Calculated properties

compound	system	method	remark	result
amorphous In-Zn-O with In:Zn = 1:3	O atom (neighbours In at 2.16 Å (which has 5 O), In at 2.21 Å (5 O), In at 2.32 Å (5 O), Zn at 2.48 Å (5 O); 1.65 Å from the defect) at an O vacancy (charge +2; the missing O was bonded to 3 In and 1 Zn; nearest metals In at 2.0 Å, Zn at 2.3 Å, In at 2.4 Å, In at 2.7 Å and In at 3.5 Å)	DFT-r2SCAN	not checked against measurements; a learned potential made the glass; includes a lasting rearrangement of the glass; without the cell's charged background, about 0.2 eV higher per unit of positive charge; with the core hole its sign may differ	initial-state O 1s core-level shift (CLS) from the mean O binding energy in the defect-free film 0.18 eV; initial-state contribution to the O 1s binding energy shift, referenced to the same atom with no defect present 0.64 eV
wurtzite AlN	Y_Al-N_i, ground-state structure at each charge state q	DFT-HSE06	not checked against measurements	relaxation volume of the defect with charge 0 21.6 Å³; biaxial strain coefficient of the formation energy, (001) plane, tensile strain positive, charge state q = 0 -609 meV/%; lowest slope of formation energy vs. tensile strain among defect orientations, uniaxial stress along [100], charge 0 -227 meV/%; highest slope of formation energy vs. tensile strain among defect orientations, uniaxial stress along [100], charge 0 -211 meV/%